Computed values

According to HSE06 hybrid DFT, W on Hf's site in monoclinic HfO2 (P21/c) (charge 0, spin 1, about C1 symmetry, nucleus: O with 2 Hf at 2.04 to 2.11 Å and 1 W at 2.06 Å, 2.06 Å from the atom with the most spin) has an isotropic ¹⁷O hyperfine coupling a of 2.17 MHz, an axial ¹⁷O hyperfine coupling b (A∥ = a + 2b) of -3.13 MHz, a quadrupole coupling eQVzz/h of ¹⁷O of -2.92 MHz, a field-gradient asymmetry η of 0.35, a net spin on the atom (in its Voronoi cell) of 0.086 electrons and a net p spin on the atom (in its PAW sphere) of 0.026 electrons.
At the r²SCAN on HSE06 geometries level, C on O's site next to P on Si's site in alpha-quartz SiO2 (P3221) (charge +1, spin 1, about C1 symmetry, nucleus: O with 2 Si at 1.61 to 1.62 Å, 2.7 Å from the atom with the most spin) (remark: in a test radical the isotropic part was over 25% off the all-electron value) shows an isotropic ¹⁷O hyperfine coupling a of -11.7 MHz and an axial ¹⁷O hyperfine coupling b (A∥ = a + 2b) of -2.73 MHz.
According to DD-PBE0 on HSE06 geometries, an oxygen interstitial in α-Al2O3 (charge +1, spin 1/2, about C1 symmetry, nucleus: O with 1 O at 1.33 Å and 1 Al at 1.76 Å, part of the defect and with the most spin) has an isotropic ¹⁷O hyperfine coupling a of -48.4 MHz, an axial ¹⁷O hyperfine coupling b (A∥ = a + 2b) of -111 MHz, a quadrupole coupling eQVzz/h of ¹⁷O of 16.6 MHz and a net spin on the atom (in its Voronoi cell) of 0.601 electrons.